Calculated properties

a shorted capacitor of polar (Pca21) Hf0.5Zr0.5O2 (111) between Ru(0001) electrodes, 6 cation planes thick, ordered alloy, hcp Ru strained to fit the film, abrupt single-domain model, polarization counted from cubic fluorite, with 1/2 O removed for each outermost cation at its top interface, polarized away from the top interface, at the interface that the polarization points away from | r2SCAN+rVV10 (remark: not checked against measurements) | number of contacts per unit area between film O and electrode Ru atoms 6.6 per nm² | d_min(O_film–Ru_electrode) 2.08 Å | mean interfacial bond length between film O and electrode Ru 2.20 Å | number of contacts per unit area between film Zr and electrode Ru atoms 19.9 per nm² | d_min(Zr_film–Ru_electrode) 2.75 Å | mean interfacial bond length between film Zr and electrode Ru 3.29 Å
shorted SrRuO3(001)/BaTiO3(001)/SrRuO3(001) MFM stack (tetragonal P4mm ferroelectric, RuO2 electrode termination), 17 cation planes thick, ending in BaO, cubic perovskite SrRuO3 strained to fit the film, abrupt single-domain model, with La in place of all the outermost cations at its top interface, polarized away from the top interface, reached by spontaneous reversal from the opposite polarity, at the interface that the polarization points away from | r2SCAN+rVV10 (remark: not checked against measurements) | number of contacts per unit area between film O and electrode Ru atoms 6.4 per nm² | d_min(O_film–Ru_electrode) 2.00 Å | mean interfacial bond length between film O and electrode Ru 2.00 Å | number of contacts per unit area between film La and electrode O atoms 25.4 per nm² | d_min(La_film–O_electrode) 2.61 Å | mean interfacial bond length between film La and electrode O 2.61 Å